Task: estimate the TASK result for substitutional C on the Si site near the SiO₂/4H-SiC(11-20) interface (depth 2.3 Å in 4H-SiC, interface 1) (remark: one site in one model; one charge is only metastable; the same calculation in HSE06 missed its lab check).
Answer: thermodynamic transition level ε(+1/0) relative to the 4H-SiC valence band maximum -0.59 eV